First-principles data

amorphous In-Ga-Zn-O (In:Ga:Zn = 2:3:1), In atom (with a share of the trapped electrons; neighbours O at 2.12, 2.17, 2.33, 2.38 and 2.53 Å; nearest metal Zn at 2.70 Å; 2.52 Å from the defect) at interstitial H (charge -1; as a hydroxyl; nearest metals Ga at 2.3 Å, Ga at 2.4 Å, Ga at 2.5 Å, In at 2.5 Å and In at 2.8 Å) by r2SCAN ΔSCF (remark: not checked against measurements; a learned potential made the glass; it may ionize in a larger cell; metals trap two of the electrons, and in HSE06 such forms are almost never as stable as charge +1; without the cell's charged background, about 0.2 eV higher per unit of positive charge) → In 3d chemical shift in binding energy, referenced to the average of all In sites in the defect-free film -1.16 eV
gas-phase reaction Mo(CH2CHCHCH2)3 → Mo(CH2CHCHCH2)2 + CH2CHCHCH2 by optB88-vdW//PBE0-D3(BJ) (remark: not checked against measurements; a ground state's spin is unsure) → molar enthalpy of reaction at 298 K 173.4 kJ/mol
sublimation reaction 2 VOF3(s) → V2F6O2(g), layered form in space group P21/c, primitive cell containing 4 formula units by r2SCAN-D4//rev-vdW-DF2 (remark: the same calculation in rev-vdW-DF2 missed its lab check on differences between like compounds; the volume may be wrong, to judge by measurements) → E_sub (no ZPE or thermal corrections) 100.7 kJ/mol, molar enthalpy of sublimation at T = 298 K 96.2 kJ/mol
hydroxylated α-cristobalite SiO2(101) (single silanols, 4.9 OH/nm²), band of the antisymmetric Si-Cl stretch of Cl bonded to Si (mixed with the skeletal bend at Si bonded to C, two Cl and O; one mode per cell) at the reacting site after the step O-H* + Si(nPr)Cl3 → O-Si(nPr)Cl2* + HCl, cell area 1.6 nm² by r2SCAN+rVV10 (remark: not checked against measurements; the product may have lower forms) → out-of-plane IR intensity per cell 6.2 km/mol
β-Si3N4(0001) with NH2 and NH coverages of 6.0 and 6.0 nm⁻², band of the antisymmetric deformation of CH3 bonded to N (mixed with the umbrella of CH3 bonded to N; 8 modes per cell) at the reacting site after the step N-H* + SiMe2(NMe2)2 → N-SiMe(NMe2)2* + CH4, cell area 1.5 nm² by r2SCAN+rVV10 (remark: such values missed their lab check in r2SCAN+rVV10; the product may have lower forms) → intensity-weighted mean harmonic frequency 1490 cm^-1, ω_harm (D in place of H) 1072 cm^-1
bond scission of adsorbed CH3NCHO that gives CH3NCO* and H* on copper (111) by harmonic transition-state theory on r2SCAN+rVV10//rev-vdW-DF2 (remark: the same calculation in rev-vdW-DF2 missed its lab check on barriers) → log10(k_1/s⁻¹), forward step, T = 200 °C 0.8, log10(k_1/s⁻¹), forward step, T = 300 °C 3.0, log10(k_1/s⁻¹), forward step, T = 400 °C 4.5, lg(k_rev/s⁻¹) at 300 °C, site-normalised, unit coverages 8.6
corundum (alumina), C_O-Ga_Al, charge state -1, C1 symmetry by PBEsol at r2SCAN's lattice → d(C–Ga) at the defect 1.848 Å
wurtzite GaN with Sc on 41.7% of the cation sites, (0001) film at -1% biaxial strain, one quasi-random Ga28Sc20N48 cell, single domain by r2SCAN+rVV10 (remark: not checked against measurements) → piezoelectric tensor component e33 1.59 C/m2, piezoelectric tensor component e31 -0.60 C/m2, piezoelectric tensor component e15 -0.30 C/m2, effective piezoelectric stress coefficient e31,f of a clamped film -1.52 C/m2
bond scission of adsorbed SiHCH3 that gives SiCH3* and H* on molybdenum (110) by non-spin-polarized r2SCAN+rVV10//rev-vdW-DF2 (remark: the same calculation in rev-vdW-DF2 missed its lab check; these minima needn't be the lowest) → ΔE‡_fwd relative to the local minimum adjoining the TS on the reactant side 0.146 eV, reverse reaction barrier, E_b,rev, from the minimum reached by downhill relaxation from the TS to the product side 0.479 eV
a free-standing (101) film of 12 cation layers cut from polar orthorhombic (Pca21) HfO2, polar axis c, with 1 × (OH⁻ added on the positive face and H⁺ added on the negative face) per 36 Å² cell by one-shot HSE06 on r2SCAN+rVV10 orbitals and geometries (remark: not checked against measurements; sensitive to the arrangement of H; the k-mesh can miss a band edge) → electron affinity of the P+ face measured from the bulk E_C 0.98 eV, E_ea relative to the bulk conduction-band edge (negatively polarised face) 0.58 eV
nickel monosilicide (NiSi) [Pnma], MnP structure, setting with c > a > b, under uniaxial compressive stress along [010] by RPBE (remark: not checked against measurements; not well converged with the k-mesh, so an early peak may not be real) → ideal strength in compression (first peak of true stress vs. strain) 1.87 GPa, engineering compression strain ε_peak corresponding to the peak stress 3.2 %
gas-phase protolysis CoCp(CO)2 + HCl → CoCl(CO)2 + CpH by transition-state theory with Eckart tunneling on PBE0-D3(BJ)//ωB97X-D3(BJ) (remark: the same calculation in ωB97M-V missed its lab check on rates; needs a change of spin, so may be far slower) → log10 of the high-pressure-limit rate constant (cm³ molecule⁻¹ s⁻¹) for the triplet pathway at 100 °C -19.5, log10 of the high-pressure-limit rate constant (cm³ molecule⁻¹ s⁻¹) for the triplet pathway at 200 °C -18.0, log10 of the high-pressure-limit rate constant (cm³ molecule⁻¹ s⁻¹) for the triplet pathway at 300 °C -17.0, log10 of the high-pressure-limit rate constant (cm³ molecule⁻¹ s⁻¹) for the triplet pathway at 400 °C -16.2
native oxide of tungsten, modeled as amorphous WO3 with 4.1 OH per nm², full inhibitor layer of butylphosphonic acid (bound by BuPO3H2 + OH* → PC4H10O3* + H2O), supercell area 1.46 nm², surface density 1.4 molecules per nm² by r2SCAN+rVV10 (remark: one more molecule would fit; one patch of a glass that a learned potential made) → mean O-W bond length to the surface 1.94 Å, average Bader charge on each molecule's largest adsorbed fragment -0.55 e, Δμ per cell vs. the uninhibited surface (positive for positive end outward) 0.42 e Å
reaction AsO2F(g) + e⁻ → AsO2⁺(g) + F⁻(g) + e⁻ by PBE0-D3(BJ)//ωB97X-D3(BJ) (remark: not checked against measurements) → minimum energy thermochemically required for the reaction at 0 K 11.20 eV
Hf0.5Zr0.5O2:La (Pca2₁, 6.25% cation-site substitution, 1.56% of O sites vacant for charge balance), in-plane lattice fixed to the polar phase's (111) plane at -1% biaxial strain, most stable orientation of this phase, one Hf15Zr15La2O63 special quasirandom structure by HSE06 on r2SCAN+rVV10 geometries (remark: not checked against measurements) → theoretical E_g (counting any defect levels) 5.02 eV
HfZrO4 [Pc], F on O's site next to a vacancy of Zr, polar orthorhombic phase, Hf and Zr in alternate (001) planes, charge -3, on the O site with 2 Zr at 2.04 to 2.16 Å and 1 Hf at 2.13 Å, atom: O with 2 Hf at 2.06 to 2.08 Å and 1 Zr at 2.12 Å, 2.3 Å from the defect by r2SCAN ΔSCF (remark: such values missed their lab check) → ΔE_B(O 1s) relative to the same site in the perfect lattice -1.24 eV, ΔE_B(O 1s) relative to the perfect-crystal O site average -1.02 eV, O 1s initial-state CLS vs. the equivalent site in defect-free bulk -1.20 eV, final-state relaxation contribution to the O 1s BE shift from the perfect-lattice value at the same site -0.04 eV
bare Ru(0001), reaction [C4H9S]* + Ru(C6H6)(chd) → [C4H9S]Ru(C6H6)* + chd (Ru(C6H6)(chd) = (benzene)(1,3-cyclohexadiene)ruthenium) at a full inhibitor layer of butanethiol (bound by BuSH → C4H9S* + ½ H2; 5.7 per nm²), 1.57 nm² cell by optB88-vdW//r2SCAN+rVV10 (remark: not checked against measurements; from a constrained structure, not a true saddle) → saddle-point energy relative to the isolated reactants 6.41 eV, E_TS − E_IS, with the adsorbed state as initial state (IS) 7.10 eV
layered hexagonal Al0.67Sc0.33N doped with 16.7 cat% Ga, held flat, epitaxial constraint: wurtzite-phase (0001), biaxial strain +1%, single quasirandom configuration, Al24Sc16Ga8N48 by HSE06 on r2SCAN+rVV10 geometries (remark: not checked against measurements) → relative energy (wurtzite film = 0) 208.4 meV per formula unit
the gas-phase dissociation W(CO)5(CNMe) → W(CO)4(CNMe) + CO, CNMe: methyl isocyanide by PBE0-D3(BJ)//ωB97X-D3(BJ) (remark: not checked against measurements) → dissociation energy at 0 K 2.05 eV
electron-impact cracking of TaHF2 gas to TaHF⁺ + F + 2e⁻ by r2SCAN-D4//ωB97X-D3(BJ) (remark: not checked against measurements; a ground state's spin is unsure) → minimum energy thermochemically required for the reaction at 0 K 14.55 eV
hydroxylated ZrO2(-111) in the monoclinic phase, with 4.5 bridging OH/nm², reaction C2H3O2* + H2O → AcOH + OH* at a full inhibitor layer of acetic acid (bound by AcOH + OH* → C2H3O2* + H2O; 4.5 per nm²), 1.33 nm² slab cell, gas phase at 10 Pa by transition-state theory on HSE06-D3(BJ)//r2SCAN+rVV10 (remark: r2SCAN+rVV10 missed its lab check on layers' densities and losses; a higher saddle may lie on the way; the saddle may be that of another motion) → Arrhenius E_a of the reaction from the adsorbed state at 250 °C 1.38 eV, log10 k_fwd (k_fwd in s⁻¹, adsorbed reactant) at 250 °C -0.6, lg(k_rev/s⁻¹), T = 250 °C 11.4, base-10 logarithm of the reactive sticking coefficient, 250 °C -8.3
gas-phase reaction HfCl4(NCMe) → HfCl4 + MeCN, NCMe: acetonitrile by a collision-limit estimate on CCSD(T)//PBE0-D3(BJ) (remark: not checked against measurements) → upper limit of log10 k∞ (k∞ in s⁻¹) at 200 °C 9.7, upper limit of log10 k∞ (k∞ in s⁻¹) at 300 °C 11.0, upper limit of log10 k∞ (k∞ in s⁻¹) at 400 °C 11.9
gas-phase ligand exchange Nb((CH3)3CN)(N(CH3)2)3 + Al(CH3)3 → Nb((CH3)3CN)(N(CH3)2)2(CH3) + Al(N(CH3)2)(CH3)2 by collision-limit rate theory on PW6B95-D3(BJ)//ωB97X-D3(BJ) (remark: not checked against measurements; no saddle was found, and the real rate may be far lower; the pair may be trapped as a complex) → log10 rate constant (upper bound, cm3 molecule-1 s-1, 100 °C, high-P limit) -9.7, log10 rate constant (upper bound, cm3 molecule-1 s-1, 200 °C, high-P limit) -9.6, log10 rate constant (upper bound, cm3 molecule-1 s-1, 300 °C, high-P limit) -9.5, log10 rate constant (upper bound, cm3 molecule-1 s-1, 400 °C, high-P limit) -9.5
layered hexagonal (held flat) AlN with Lu on 16.7% of the cation sites, clamped to the wurtzite phase's (0001) plane at +2% biaxial strain, one quasi-random Al40Lu8N48 cell by HSE06 on r2SCAN+rVV10 geometries (remark: not checked against measurements) → anion-aligned VBM shift from the wurtzite film 1.26 eV, CBM relative to the wurtzite film's CBM (anion-aligned) 0.05 eV
amorphous In-Ga-Zn-O (In:Ga:Zn = 2:1:1), O atom (bonded to 3 In and 1 Ga; 3.05 Å from the defect) at an O vacancy holding one H (charge -1; as H on metal; the missing O was bonded to 1 In, 1 Ga and 2 Zn; nearest metals In at 1.8 Å, Zn at 2.0 Å, Zn at 2.3 Å, Ga at 2.7 Å and Ga at 3.5 Å) by DFT-r2SCAN (remark: such values missed their lab check; a learned potential made the glass; it may ionize in a larger cell; metals trap two of the electrons, and in HSE06 such forms are almost never as stable as charge +1) → ¹⁷O quadrupolar coupling constant C_Q -2.86 MHz, electric-field-gradient (EFG) asymmetry η 0.60
wurtzite zinc oxide, Se_O, charge +1, spin 1/2, about C1 symmetry, nucleus: Se with 4 Zn at 2.38 to 2.49 Å, part of the defect and with the most spin by r2SCAN on HSE06 geometries (remark: the isotropic part lacks core polarization; in a test radical the isotropic part was over 25% off the all-electron value) → isotropic part of the ⁷⁷Se hyperfine interaction 31.2 MHz, ⁷⁷Se anisotropic HFCC A_dip (A∥ = A_iso + 2A_dip) 191 MHz
wurtzite Zn0.67Mg0.33O:In with 8.33% cation-site substitution and 4.17% of cation sites vacant for charge compensation, cell and ions relaxed to zero stress, one Zn26Mg16In4O48 SQS cell, single ferroelectric domain by DFT (LDA) (remark: not checked against measurements) → piezoelectric tensor component e33 2.49 C/m2, piezoelectric tensor component e31 -0.52 C/m2, piezoelectric tensor component e15 -0.38 C/m2, effective piezoelectric stress coefficient e31,f of a clamped film -2.89 C/m2
elementary step SiCl2CH3* + * → CH3* + SiCl2* on Si-terminated CoSi2(111) by r2SCAN+rVV10//rev-vdW-DF2 (remark: the same calculation in rev-vdW-DF2 missed its lab check) → energy barrier for the surface reaction from the adsorbed initial state 0.79 eV
V_O + N near the interface of a-Al2O3 on bixbyite In2O3(001), at a depth of 2.4 Å from interface 1 in bixbyite In2O3 by DFT-HSE06 (remark: one site in one model) → net spin magnetic moment in charge state +1 0.00 Bohr magnetons, nearest-neighbour distance of the N atom (N–O), q = +1 1.536 Å, IAO charge of the N atom, charge state +1 -0.57 e
gaseous Mo(CO)3(SMe2), name: tricarbonyl(dimethyl sulfide)molybdenum by ωB97M-V//ωB97X-D3(BJ) (remark: not checked against measurements) → AIE 6.87 eV
gas-phase reaction B(NEt2)3 + H2O → B(NEt2)2(OH) + HNEt2 by ωB97M(2)//PBE0-D3(BJ) (remark: not checked against measurements; the barrier from the reactants' complex may be much higher) → enthalpy of activation at 298 K (one step, relative to separated reactants) 104.6 kJ/mol
phosphosilicate glass (PSG) with P:Si = 1:8 (Si32P4O74 model), reaction P=O + NH3 → P(NH2)-OH of one molecule with one P=O bond, at one 1.45 Å bond picked as typical, with the attacked P bonded to 4 O, and the double bond's O to 1 P by r2SCAN+rVV10 (remark: the glass is a bond-switching model; other bonds change too) → ZPVE contribution to the reaction energy ΔE_r (w.r.t. the gas-phase reactant and guest-free glass) 0.15 eV